Computed values

Crystal & Symmetry & Case & Theory & Remark & Result \\
\hline
amorphous SiBCN containing 8 atomic percent hydrogen (modeled as Si28B24N54C8H10) & - & reaction Si-C + HF → Si-F + H-C of one molecule with one Si-C bond, at one 1.82 Å bond picked for a low transition state, with the attacked Si bonded to 3 N and 1 C, and the leaving C to 1 B and 2 Si at angles of 106° and 133° to the bond, with the molecule beside it, before it reacts & r2SCAN+rVV10 & the glass is a bond-switching model; other bonds change too & net atomic charge on the attacked Si (Bader) 3.04 e; net Bader charge on the departing C -2.57 e; partial charge (Bader) on the molecule's F -0.80 e; atoms-in-molecules (AIM) net charge of the transferred hydrogen 0.68 e \\
Si in place of one Co atom 0.1 Å below the Co/Si-terminated CoSi(100) surface & - & - & RPBE on rescaled rev-vdW-DF2 geometries & the same calculation in rev-vdW-DF2 missed its lab check on pure metals; the clean slab may be magnetic; run without spin, though it may be magnetic & Si_Co defect formation energy (μ_Si from solid Si, μ_Co from ferromagnetic bulk Co) 0.58 eV \\
single F-for-O substitution in an amorphous oxide with cation composition In:Ga:Zn = 1:3:2 & - & charge -1, as a fluoride ion, with two electrons trapped near it, with F bonded to Ga at 1.90 Å, Zn at 2.25 Å, In at 2.39 Å & r2SCAN & a learned potential made the glass; the ion has left its site, so it's more like an interstitial near a neutral vacancy & highest harmonic wavenumber of the defect with the host atoms frozen 422 cm⁻¹; Bader charge on that F atom -0.80 e \\
rutile SnO2 & P42/mnm & F on O's site next to a vacancy of Sn, charge -2, spin 1/2, about C1 symmetry, nucleus: F with 2 Sn at 2.05 to 2.07 Å, part of the defect, 4.54 Å from the atom with the most spin & HSE06 & in a test radical the isotropic part was over 25% off the all-electron value & ¹⁹F isotropic hyperfine interaction A_iso -0.15 MHz; ¹⁹F dipolar hyperfine coupling T (A∥ = A_iso + 2T) 0.79 MHz \\
gas-phase reaction Al(CH3CH(CH2)CH3)2(hfac) → Al(CH3CH(CH2)CH3)(hfac) + CH3CH(CH2)CH3 & - & hfac: hexafluoroacetylacetonate & ωB97M-V//PBE0-D3(BJ) & not checked against measurements & molar reaction enthalpy at 298 K 238.3 kJ/mol \\
Si-F bond breaking in SiH3-F (etch species: OH⁻, solvent: water) & - & 3 additional explicit water molecules, 1 M etchant, associative mechanism & ωB97M-V/SMD//B3LYP-D4 & this method missed its lab check & complexation free energy at 25 °C (reactant complex minus separated reactants) 30.9 kJ/mol; Gibbs free energy of the intermediate (adduct) relative to the separated reactants at 25 °C -22.4 kJ/mol; free energy of the second transition state (Si–F bond breaking) relative to the isolated reactants at 25 °C -11.7 kJ/mol; ΔGPC relative to isolated reactants (T = 25 °C) -32.4 kJ/mol \\
first transition state for Si–Ge bond cleavage in SiH(GeH3)(OH)-GeH3 (SiGe cluster model) by HF in water & - & 3 further explicit waters, etchant at 1 mol/L, associative path; at this point: Si-F forms and 2 H transfers & ωB97M-V/SMD//B3LYP-D4 & - & Si(central)–Ge(leaving) Wiberg index 0.93; partial charge on the central Si from IAO population analysis 0.81 e; charge of the departing Ge atom in the intrinsic atomic orbital basis 0.16 e; Wiberg bond order of the Si–F bond being formed 0.28 \\
SiCl3N(C(CH3)(NCH3))(CH3) adsorbed on Si-terminated MnP-type RhSi(011) (axes b < a < c) & - & - & rev-vdW-DF2 & this method missed its lab check; a lower, chelated state may have been missed & energy of adsorption (negative = exothermic) -1.29 eV; formation energy against CH4(g), NH3(g), SiH4(g), HCl(g) and H2(g) 0.17 eV \\
SiH2F2* → SiH2F* + F* step on the Si-terminated PtSi(011) slab (axes b < a < c) & - & - & r2SCAN+rVV10//rev-vdW-DF2 & the same calculation in rev-vdW-DF2 missed its lab check & Ea from the adsorbed reactant 0.59 eV; saddle-point energy with respect to the gaseous reactant 0.31 eV \\
loss of one O atom from adsorbed CHCHO to the Mo(110) surface, leaving C2H2* and O* & - & - & RPBE//rev-vdW-DF2 & - & Ea from the adsorbed reactant 0.13 eV \\
a-InGaZnO4 obtained at a quenching rate of 270 K ps⁻¹ & - & In atom (neighbours O at 2.11, 2.19, 2.21, 2.23 and 2.41 Å; H at 1.76 Å; nearest metal Ga at 3.01 Å; 1.76 Å from the defect) at interstitial H (charge -1; as H on metal; nearest metals In at 1.8 Å, In at 2.8 Å, Zn at 3.1 Å, Ga at 3.1 Å and Zn at 3.3 Å) & r2SCAN & not checked against measurements; a learned potential made the glass; usually not the lowest form at this charge; without the cell's charged background, about 0.2 eV higher per unit of positive charge; with the core hole its sign may differ & initial-state chemical shift of the In 1s binding energy from its mean in the defect-free film -0.59 eV; change in the atom's initial-state In 1s binding energy on introducing the defect -0.48 eV \\
gas-phase dissociative electron attachment e⁻ + InH2(hmds) → InH2⁻ + hmds & - & hmds: bis(trimethylsilyl)amido & r2SCAN-D4//ωB97X-D3(BJ) & not checked against measurements & thermodynamic energy threshold E_thr at 0 K 1.94 eV \\
hydroxylated wurtzite ZnO(0001) (5.6 bridging OH/nm²) & - & surface O atom (bonded to H and 2 Zn; accepting an H bond from O; 0.2 Å above the adsorbate-free surface's top heavy atom) beside the adsorbed product of the step O-H* + GaEt3 → O-GaEt2* + C2H6, areal coverage of 0.92 per square nanometer & HSE06 ΔSCF on r2SCAN+rVV10 geometries & its lab check passed, but had no case like this; the slab has an unscreened polarization field; the slab's own field lowers the top's lines by roughly 0.2 eV against the substrate's; the product may have lower forms & binding energy Eb of the oxygen 1s level with respect to the vacuum level of the surface without adsorbates (calibrated to one measured line) 534.39 eV; O 1s relative binding energy (substrate line set to zero) 1.27 eV \\
gas-phase reaction Ni(CO)2 → Ni(CO) + CO & - & - & CCSD(T)//PBE0-D3(BJ) & a large T1 diagnostic & BDE_298 176.2 kJ/mol \\
β-N4Si3 & - & point defect Ag(Si), total spin moment of 4 μB in the +1 charge state and 3 μB in the 0 charge state & DD-r2SCAN & the spin is unsure & trap level Et − Ev (+1/0) 0.81 eV; trap depth Ec − Et (+1/0) 6.14 eV \\
Sc/Nb-substituted SrHfO3 in the perovskite structure (1 Hf-site Sc and 1 Hf-site Nb per 8 f.u.) & - & most favorable arrangement found, cell and ions relaxed, space group P-1, referred to pseudo-cubic axes a ≤ b ≤ c & r2SCAN+rVV10 & this method missed its lab check & soft-mode frequency (E ∥ a) 129 cm⁻¹; frequency of the soft mode polarized along b 138 cm⁻¹; ω_soft (E ∥ c) 138 cm⁻¹; soft-mode fraction of the ionic dielectric tensor component ε_ion,aa 0.12; relative contribution of the soft mode to the lattice dielectric constant along b 0.13; relative weight of the soft mode in the phonon part of the permittivity (E ∥ c) 0.11 \\